reaction Ni(iPr-amd)2* → Ni(iPr-amd)* + iPr-amd* on Al-terminated Ni2Al3(10-11), iPr-amd: N,N'-diisopropylacetamidinate / RPBE//rev-vdW-DF2 / transition-state energy relative to the adsorbed reactant 0.47 eV / E_a,app (from the gas-phase reactant) -1.61 eV
amorphous multicomponent oxide with In, Ga and Zn cations in a mole ratio of 2:1:2, In atom (neighbours O at 2.12, 2.13, 2.14, 2.17 and 2.17 Å; nearest metal Zn at 2.97 Å; 5.96 Å from the defect) at an O vacancy holding one H (charge 0; as H on metal; the missing O was bonded to 1 In and 3 Zn; nearest metals Zn at 1.8 Å, Zn at 2.3 Å, Zn at 2.3 Å, In at 3.1 Å and Zn at 3.6 Å) / HSE06 on r²SCAN geometries (remark: a learned potential made the glass; this form is never the stable one in HSE06) / s-orbital spin population in the atom's PAW sphere 0.003 electrons / p-orbital spin population in the atom's PAW sphere 0.002 electrons / d-orbital spin population in the atom's PAW sphere 0.001 electrons